DFT results

r2SCAN+rVV10 gives Tb3MgIn2 (space group P-3m1) a K0 of 60 GPa.
r2SCAN+rVV10 gives B1 S3 Sc4 (space group Cmmm, orthorhombic) a K0 of 107 GPa.
DFT (r2SCAN) gives Co1 O2 Ra1 (space group Cmcm, orthorhombic) a K0 of 77 GPa.
r2SCAN+rVV10 predicts that Ce1 Rh1 Sb1 (space group Pnma, orthorhombic) has a K0 of 104 GPa.